Simulation summary

Task: estimate the rev-vdW-DF2 result for Cu(acac) adsorbed on Cu(111) (acac: acetylacetonate).
Answer: minimum Cu-Cu bond length between adsorbate and surface 2.40 Å, d$_{min}$(O–Cu), adsorbate O to surface Cu 2.10 Å, max. C-C bond length (adsorbate) 1.51 Å, maximum Cu-O bond length within the adsorbate 2.10 Å and maximum C-O bond length within the adsorbate 1.29 Å

Task: estimate the rev-vdW-DF2 result for Cu(vtms) adsorbed on Al-terminated θ-CuAl2(001) (vtms: vinyltrimethylsilane, SiC5H12).
Answer: minimum Cu-Cu bond length between adsorbate and surface 2.37 Å, d$_{min}$(Cu–Al), adsorbate Cu to surface Al 2.52 Å, maximum Cu-C bond length within the adsorbate 2.08 Å, d_C–C of the adsorbed species 1.41 Å and maximum C-Si bond length within the adsorbate 1.89 Å